Calculated properties

- HfSc<sub>3</sub>C<sub>2</sub>Sb<sub>2</sub> (P3m1, no. 156): r2SCAN+SOC (remark: doubtful: it includes the strain energy of another functional's geometry) enthalpy of formation -0.9 eV per atom
- Zr<sub>2</sub>HfScN (P2/m, no. 10), Bi<sub>Sc</sub>, 1 out of 6: r²SCAN mean density of states in a window of roughly ±0.4 eV centred on E<sub>F</sub> 0.810 states/eV per atom
- Ni<sub>2</sub>Pt<sub>3</sub>Co<sub>3</sub> (Immm, no. 71): r²SCAN enthalpy of formation -0.1 eV per atom
- chalcopyrite CuGaTe2 (I-42d), Se substituting for Cu, 1 in 16: r²SCAN a-axis lattice constant 6.061 Å, c-axis lattice parameter 12.04 Å, ⟨d⟩ from the doped site to its 4 NNs 3.021 Å, volumetric strain based on volume per atom 1.163 %
- NiNaO<sub>2</sub>(100) slab (Pmmn, no. 59), thickness t = 8.4 Å: PBEsol (remark: doubtful) work function 4.3 eV
- RhCaSiN(100) slab (P4/nmm, no. 129), thickness t = 7.7 Å: rVV10 (remark: doubtful) mean density of states in a window of roughly ±0.2 eV centred on E<sub>F</sub> 0.267 states/eV per atom
- Ni10SiGe (P-1): r²SCAN mean density of states in a window of roughly ±0.4 eV centred on E<sub>F</sub> 0.950 states/eV per atom, spin polarisation of the electronic states near the Fermi level -46.68 %, largest single-site spin moment (m<sub>max</sub>) 0.432 μB
- α-PbO2-type SnO<sub>2</sub>: TPSS m<sub>e</sub>* 0.18 m_0; vs expt.: SnO2 (P42/mnm): electron mass = 0.3 m_e (density-of-states)
- TaNbW2Co6Ni6 (Imm2): PBEsol calculated E<sub>g</sub> 0.0 eV
- Al<sub>4</sub>NiRh<sub>2</sub>Ru (P4mm, no. 99), neutral V<sub>Rh</sub> (8-fold site), supercell size: 32 atoms, reference: pure elements: r²SCAN formation enthalpy 2.6 eV
- IrBa<sub>3</sub>O<sub>6</sub>, (010) thin film, film thickness ~12 Å, plane indexed on the ordered lattice, Se replacing the outermost O atoms: r²SCAN work function 4.0 eV
- Al<sub>2</sub>NiTi(11-20) slab (P3m1, no. 156), thickness t = 7.0 Å: BEEF-vdW (remark: doubtful: it includes the strain energy of another functional's geometry) surface energy σ 1.4 J/m2
- RbZn2BO3Br2 (R32), S substituting for Br, 1 in 8: MACE-MPA-0 (machine-learned potential) substitution energy 2.6 eV
- Mg2Au9 (P-1), neutral Au vacancy (site 1 of 5), 33-atom cell: HSE06 mean density of states in a window of roughly ±0.4 eV centred on E<sub>F</sub> 0.229 states/eV per atom
- Pb3SnS2Se2 (P-1): r²SCAN a-axis lattice constant 4.268 Å, b-axis lattice constant 7.394 Å, c-axis lattice parameter 7.397 Å
- MoVSe4 (P-3m1), In substituting for V, 1 in 6: rVV10 a-axis lattice constant 3.402 Å, c-axis lattice parameter 25.95 Å, ⟨d⟩ from the doped site to its 6 NNs 2.777 Å, volumetric strain based on volume per atom 2.316 %
- AuPtCa<sub>2</sub>(010) slab (P2<sub>1</sub>/m, no. 11), thickness t = 4.4 Å: r²SCAN mean density of states in a window of roughly ±0.2 eV centred on E<sub>F</sub> 0.485 states/eV per atom
- In<sub>2</sub>Te(0001) slab (P-3m1, no. 164), thickness t = 22.1 Å: HSE06 calculated E<sub>g</sub> 0.0 eV
- AlIn<sub>4</sub>As<sub>3</sub>Sb<sub>2</sub> (R3m, no. 160): PBEsol lowest zone-centre optic mode frequency (negative when imaginary) 26.70 cm⁻¹
- Mo<sub>3</sub>S<sub>2</sub>Se<sub>4</sub> (Cm, no. 8): rVV10 (remark: doubtful) m<sub>e</sub>* 0.68 m_0
- CdCu<sub>2</sub>SiS<sub>2</sub>Se<sub>2</sub> (Fmm2, no. 42): r2SCAN+SOC (remark: doubtful: it includes the strain energy of another functional's geometry) enthalpy of formation -0.6 eV per atom
- Nb<sub>3</sub>Ta<sub>10</sub>(010) slab (P-1, no. 2), thickness t = 10.8 Å: r2SCAN+SOC (remark: doubtful: it includes the strain energy of another functional's geometry) surface energy σ 2.9 J/m2
- Ir<sub>3</sub>Ca<sub>5</sub>S<sub>12</sub> (P-62m, no. 189): PBEsol c<sub>33</sub> 151.9 GPa, c<sub>44</sub> 29.69 GPa, highest phonon frequency at q = 0 for the cell used in the calculation 345.7 cm⁻¹, Poisson's ratio from the Hill-averaged bulk and shear moduli 0.352, aggregate compressional wave velocity V<sub>P</sub> 4.329 km/s, transverse wave speed c<sub>T</sub> in a polycrystalline solid 2.071 km/s
- Ni<sub>5</sub>MgAsP (C2/c, no. 15): PBEsol volume 13 Å3/atom
- AlIn<sub>2</sub>Te<sub>4</sub>(101) slab (I-42m, no. 121), thickness t = 17.0 Å: PBEsol calculated E<sub>g</sub> 0.0 eV
- Bi<sub>2</sub>AsS<sub>2</sub>(010) slab (C2/m, no. 12), thickness t = 8.1 Å: HSE06 (remark: doubtful: the gap is so narrow that the bands may be crossed or inverted) calculated E<sub>g</sub> 0.1 eV
- TiAu8 (I4/mmm), Pt substituting for Au (next to 11 Au and 1 Ti), 1 in 24: LDA (remark: doubtful: it includes the strain energy of another functional's geometry) substitution energy -0.1 eV
- GaMn (R-3m, no. 166), Mo<sub>Mn</sub> (site 1 of 3), 1 out of 13: PBEsol a-axis lattice constant 12.50 Å, c-axis lattice parameter 7.604 Å, ⟨d⟩ from the doped site to its 12 NNs 2.560 Å, volumetric strain based on volume per atom 2.709 %
- PdNiF6 (R-3), (11-20) surface, 12.3 Å film: r²SCAN valence band maximum below the vacuum level 8.6 eV
- Pt<sub>2</sub>Mo(110) slab (Immm, no. 71), thickness t = 11.3 Å: r2SCAN+SOC (remark: doubtful: it includes the strain energy of another functional's geometry) surface energy σ 2.2 J/m2
- tetragonal SrHfO3 (I4/mcm), Pt substituting for Hf, 25% Pt: GW (G₀W₀@r2SCAN) calculated maximum bandgap in the neighbourhood of the Fermi energy 3.948 eV, calculated energy of the lowest unoccupied state relative to the highest occupied state 3.948 eV; vs expt.: undoped SrHfO3 (cubic perovskite, Pm-3m): band gap = 6.1 eV
- Y4Au3Zn (P4/mmm), (110) surface, 5.0 Å film: HSE06 (remark: doubtful: it includes the strain energy of another functional's geometry) surface energy σ 1.1 J/m2